r2SCAN+rVV10 predicts that SiMe4 adsorbed on Si(100)-(2×1), with one Cl on each dimer atom (coverage 0.85 per nm², intact) has a net QTAIM charge of the adsorbate of 0.00 e and an adsorption-induced change in vacuum level, ΔE_vac of -0.01 eV.